When the reaction N2H4* → 2 NH2* on Ru(0001) precovered with 1.9 (MeCp) per nm² (1.59 nm² cell) is calculated with RPBE//rev-vdW-DF2 (remark: any barrier to entering the layer is left out), the energy of the transition state relative to the gas-phase reactant is 0.08 eV. We ran RPBE//rev-vdW-DF2 on the elementary step HCOOH* → COOH* + H* on PF3-covered Mo(110) with 3.6 preadsorbed PF3 per nm² (surface cell area 1.12 nm²) (remark: any barrier to entering the layer is left out) and found that its energy of the transition state relative to the gas-phase reactant is -0.44 eV. We ran rev-vdW-DF2 on the reaction Rh(C2H4)2(Cp)* → Rh(C2H4)(Cp)* + C2H4* on Rh(111) precovered with 7.6 CO per nm² (surface cell area 1.57 nm²) (remark: this method missed its lab check on clean surfaces' barriers; any barrier to entering the layer is left out) and found that its energy of the transition state relative to the gas-phase reactant is 0.10 eV. When N2H4(ads) → 2 NH2(ads) on Ir(111) with 7.8 preadsorbed F atoms per nm² (surface cell area 1.03 nm²) is calculated with r2SCAN+rVV10//rev-vdW-DF2 (remark: the same calculation in rev-vdW-DF2 missed its lab check on clean surfaces' barriers; any barrier to entering the layer is left out), the energy of the transition state relative to the gas-phase reactant is -3.42 eV.